Calculated properties

- K3H2F (Immm), (100) surface, 7.7 Å film: LDA (remark: doubtful) calculated smallest valence-to-conduction band gap at the same k-point 3.043 eV